Simulation summary

TaMo₃Ru₁₀Co₂ (space group #139)
functional: SevenNet-0 (machine-learned potential)
transverse wave speed cT in a polycrystalline solid: 1.861 km/s
θD from elastic constants: 259.8 K

Co₅Ga₄Ge (space group #123)
functional: DFT (PBEsol)
transverse wave speed cT in a polycrystalline solid: 2.604 km/s
θD from elastic constants: 385.7 K

ordered Mg₀.₅Zn₀.₅InSiN₃ (space group #1)
functional: DFT (PBEsol)
transverse wave speed cT in a polycrystalline solid: 4.006 km/s
θD from elastic constants: 581.7 K

Rh₂Ir₃Pt₃ (space group #21)
functional: MACE-MPA-0 (machine-learned potential)
transverse wave speed cT in a polycrystalline solid: 2.693 km/s
θD from elastic constants: 366.1 K

Cd₅HgS₃Te₂Se (space group #8)
functional: Stillinger-Weber (force field)
transverse wave speed cT in a polycrystalline solid: 2.174 km/s
θD from elastic constants: 237.0 K

Ta2WB6 (space group R-3m)
functional: DFT (r2SCAN)
transverse wave speed cT in a polycrystalline solid: 3.859 km/s
θD from elastic constants: 612.1 K

Lu2Cu2SrPbSe6 (space group Amm2)
functional: DFT (PBEsol)
transverse wave speed cT in a polycrystalline solid: 1.462 km/s
θD from elastic constants: 173.3 K

CrW5Os2S8 (space group P1)
functional: DFT (r2SCAN)
transverse wave speed cT in a polycrystalline solid: 2.740 km/s
θD from elastic constants: 362.4 K

VZn₂CdGa₃ (space group #12)
functional: DFT (PBEsol)
transverse wave speed cT in a polycrystalline solid: 2.812 km/s
θD from elastic constants: 366.4 K

Ti₈CuNi₂Pt (space group #139)
functional: DFT (r2SCAN)
transverse wave speed cT in a polycrystalline solid: 2.944 km/s
θD from elastic constants: 398.1 K

ordered Sn₀.₂₅Ge₀.₅Si₀.₂₅Se₀.₂₅S₁.₇₅ (space group #1)
functional: DFT (r2SCAN)
transverse wave speed cT in a polycrystalline solid: 2.113 km/s
θD from elastic constants: 236.9 K

Sc₁₀Ag₈TlCd (space group #139)
functional: PET-MAD-S 1.6 (machine-learned potential)
transverse wave speed cT in a polycrystalline solid: 2.283 km/s
θD from elastic constants: 277.8 K

AgAl₃AsPTe₂ (space group #24)
functional: PET-OMat-S (machine-learned potential)
transverse wave speed cT in a polycrystalline solid: 1.815 km/s
θD from elastic constants: 204.8 K

V4Al5Ga (space group P-1)
functional: PET-MAD-S 1.6 (machine-learned potential)
transverse wave speed cT in a polycrystalline solid: 4.327 km/s
θD from elastic constants: 586.0 K

ordered Cd₀.₂₅Hg₀.₇₅S₀.₂₅Se₀.₇₅ (space group #38)
functional: MACE-MPA-0 (machine-learned potential)
transverse wave speed cT in a polycrystalline solid: 1.351 km/s
θD from elastic constants: 145.9 K

ordered Mg₃Si₀.₅Ge₁.₅ (space group #38)
functional: PET-OMAD-S (machine-learned potential)
transverse wave speed cT in a polycrystalline solid: 2.664 km/s
θD from elastic constants: 329.1 K

Sc₄SbTeS₂ (space group #10)
functional: hybrid DFT (HSE06)
transverse wave speed cT in a polycrystalline solid: 3.368 km/s
θD from elastic constants: 402.8 K

ordered CsRb₀.₅KLi₀.₅Bi (space group #160)
functional: hybrid DFT (HSE06)
transverse wave speed cT in a polycrystalline solid: 1.182 km/s
θD from elastic constants: 111.2 K

Y₆PbGeC₂ (space group #225)
functional: PET-MAD-S 1.6 (machine-learned potential)
transverse wave speed cT in a polycrystalline solid: 3.115 km/s
θD from elastic constants: 360.5 K

ordered Cu₂SiTe₁.₅Se₁.₅ (space group #1)
functional: PET-OMAD-S (machine-learned potential)
transverse wave speed cT in a polycrystalline solid: 2.153 km/s
θD from elastic constants: 253.3 K

V₁₂AlSn₃ (space group #202)
functional: SevenNet-l3i5 (machine-learned potential)
transverse wave speed cT in a polycrystalline solid: 2.308 km/s
θD from elastic constants: 315.2 K

ordered Li₃PTe₁.₅Se₂.₅ (space group #1)
functional: DFT (PBEsol)
transverse wave speed cT in a polycrystalline solid: 1.363 km/s
θD from elastic constants: 157.1 K

CaTi2WO8 (space group C2/m)
functional: DFT (PBEsol)
transverse wave speed cT in a polycrystalline solid: 3.276 km/s
θD from elastic constants: 472.3 K

CoNi₅ (space group #187)
functional: DFT (PBEsol)
transverse wave speed cT in a polycrystalline solid: 3.203 km/s
θD from elastic constants: 489.1 K

Ta₂SnO₆ (space group #12)
functional: DFT (PBEsol)
transverse wave speed cT in a polycrystalline solid: 2.504 km/s
θD from elastic constants: 342.4 K

NiPtCu₁₂ (space group #2)
functional: EAM (force field)
transverse wave speed cT in a polycrystalline solid: 2.330 km/s
θD from elastic constants: 341.6 K

ordered Zn₀.₇₅Hg₀.₂₅S₀.₂₅Se₀.₂₅Te₀.₅ (space group #42)
functional: Stillinger-Weber (force field)
transverse wave speed cT in a polycrystalline solid: 2.063 km/s
θD from elastic constants: 232.4 K

ordered Sc₃Hf₀.₅Zr₀.₅O (space group #8)
functional: MACE-MPA-0 (machine-learned potential)
transverse wave speed cT in a polycrystalline solid: 3.084 km/s
θD from elastic constants: 382.9 K

Cs₂Rb₂K₄Pd₃PtTe₈ (space group #1)
functional: MACE-MPA-0 (machine-learned potential)
transverse wave speed cT in a polycrystalline solid: 1.234 km/s
θD from elastic constants: 124.6 K

ordered CdSn₀.₇₅Ge₀.₂₅As₂ (space group #119)
functional: PET-OMAD-S (machine-learned potential)
transverse wave speed cT in a polycrystalline solid: 1.994 km/s
θD from elastic constants: 220.8 K

AgHg₂GaSeS₃ (space group #8)
functional: PET-OMat-S (machine-learned potential)
transverse wave speed cT in a polycrystalline solid: 1.674 km/s
θD from elastic constants: 190.6 K

CoPt₃Cu₅ (space group #42)
functional: MACE-MPA-0 (machine-learned potential)
transverse wave speed cT in a polycrystalline solid: 2.073 km/s
θD from elastic constants: 292.8 K